Calculated properties

r2SCAN+U predicts that monoclinic Li₂CrV₃O₈ (No. 12) has a capacity on filling it with Mg of 144 mAh/g and a mean voltage of filling it with Mg of 1.50 V.